Simulation summary

crystal, system, functional, remark, "most stable coverage by energy per molecule (among 3.72, 4.35 and 5.21) [molecules/nm²]"
bare Ta(110), "ordered monolayer of the carboxylic acid C13H10O2 (R-COOH → RCOO* + ½ H2, R = biphenyl-4-yl)", r2SCAN+rVV10 on rev-vdW-DF2 geometries, "this kind of calculation missed its lab check; at one density or more, a carboxylate has bent over, and binds through its carbon too", 3.72